the second intermediate in the aqueous cleavage of the In-O bond of In(OH)2(H2O)-OSi(OH)3 (a cluster model of a silicate of In) by HF2⁻, 3 further explicit waters, etchant at 1 mol/L, a path on which the metal first binds the new group; at this point: with the bond whole and a new group other than water on the metal by ωB97M-V/SMD//B3LYP-D4 → In-O Wiberg bond order (bond to the leaving group) 0.37, IAO partial charge of the central In 1.59 e, intrinsic atomic orbital (IAO) charge of the departing oxygen -1.04 e